DFT results

CdHg3SSe3 (Pm) by PET-MAD-S 1.6 (machine-learned potential) → bulk modulus 49 GPa
Ba2RuGaO6 (Fm-3m) by GGA-PBEsol (remark: not the ground state) → bulk modulus 166 GPa
ordered Mg0.2Cd0.8Te (I-4m2), (001) in-plane biaxial strain of -2% by HSE06 hybrid DFT → computed smallest direct gap 1.790 eV, energy relative to the unstrained cell 3.750 meV/atom, mean in-plane stress, positive in tension -0.872 GPa
In2ScTi5Ag4 intermetallic (I4/mmm) by SevenNet-0 (machine-learned potential) → elastic Debye temperature 201.3 K